Within the study of adsorption in HSE06+D4 (starting from r2SCAN+rVV10's structures), the As8Ba12Mg2Te4Zr (100) surface (P2) is found to have a ΔE_S* (HSE06+D4) of -1.45 eV.

the In7P8Tl (110) surface (F-43m) was studied in the study of adsorption in HSE06+D4 (starting from r2SCAN+rVV10's structures), where its ΔE_S* (HSE06+D4) equals -0.35 eV.

Within the study of adsorption in HSE06+D4 (starting from r2SCAN's structures), the As3Ge5Pt8Se8 (001) surface (P1) (remark: on one of two sides that nearly tie) is found to have a ΔE_S* (HSE06+D4) of 0.54 eV and a hydrogen adsorption energy minus sulfur adsorption energy using HSE06 with the D4 dispersion correction of -0.97 eV.

The (0001) surface of Pd4Pb (R-3m) was studied in the study of adsorption in HSE06+D4 (starting from r2SCAN's structures), where its ΔE_S* (HSE06+D4) equals -1.23 eV.